DFT results

gallium selenide (GaSe), 2D sheet, two layers, parallel, Se over Se
functional: HSEsol
calculated VBM–CBM gap: 2.4 eV

tetragonal WIr2Pt2 (space group P4/n), 2 + 2 superlattice
functional: r²SCAN
calculated VBM–CBM gap: 0.0 eV

orthorhombic PtPdCo3 (space group Imm2)
functional: HSE12
calculated VBM–CBM gap: 0.0 eV

monoclinic BaSrCa2Ag2 (space group C2/m), 2 + 2 superlattice
functional: LDA
calculated VBM–CBM gap: 0.0 eV

HfSiO4 (space group I41/amd)
functional: r²SCAN
calculated VBM–CBM gap: 6.0 eV
experiment: HfSiO4 (amorphous): band gap 6.0 eV

SrSiO3 (space group Pm-3m)
functional: HSE06
calculated VBM–CBM gap: 4.6 eV

Ti2TaWMo2Co2 (space group Pmm2), 2 + 2 superlattice
functional: PBEsol
calculated VBM–CBM gap: 0.0 eV

rhombohedral CdZn5Se3S3 (space group R3), 2 + 2 superlattice
functional: HSE06
calculated VBM–CBM gap: 2.4 eV

monoclinic Ag2ScAlO4 (space group P2/m), 1 + 1 superlattice
functional: HISS
calculated VBM–CBM gap: 3.8 eV

monoclinic HZO (HfZrO4) (space group P2_1), 2 + 2 superlattice
functional: HLE17
calculated VBM–CBM gap: 4.0 eV

Pd2NiPtSi2 (space group P21/m), 4 + 4 superlattice
functional: HSE06
calculated VBM–CBM gap: 0.0 eV

tetragonal HfTiV6 (space group P4mm), 1 + 1 superlattice
functional: MN15-L
calculated VBM–CBM gap: 0.0 eV

zircon-type yttrium chromate(V)
functional: mTASK
calculated VBM–CBM gap: 0.0 eV

rhombohedral BaCa2Zn2CdIn (space group R-3m), 2 + 2 superlattice
functional: HSEsol
calculated VBM–CBM gap: 0.0 eV

monoclinic Hf4Mo (space group C2/m)
functional: HSE06
calculated VBM–CBM gap: 0.0 eV

In4PN2Sb (space group I-4)
functional: PBEsol
calculated VBM–CBM gap: 0.0 eV